Calculated properties

crystal & space group & system & method & remark & result \\
\hline
(101)-oriented tetragonal Ru2IrSi3 surface & P4/mmm, tetragonal & 5.6 Å thick film & r²SCAN+SOC & doubtful & density of states within about 0.2 eV of the Fermi energy 0.417 states/eV per atom \\
rhombohedral La4Te3S & R-3m, rhombohedral & - & HSE06 hybrid DFT & - & density of states within about 0.2 eV of the Fermi energy 0.476 states/eV per atom \\
(110)-oriented tetragonal MoGaO4 surface & I41md, tetragonal & 9.2 Å thick film & MS-PBEl & - & density of states within about 0.2 eV of the Fermi energy 0.090 states/eV per atom; spin polarization ratio near the Fermi energy 99.02 %; largest single-site spin moment (m_max) 1.325 μ_B \\
V2Mo & - & thin (110)-oriented layer, roughly 11 Å in thickness, outermost V sites occupied by Ge & GGA-PBEsol & - & density of states within about 0.2 eV of the Fermi energy 0.764 states/eV per atom \\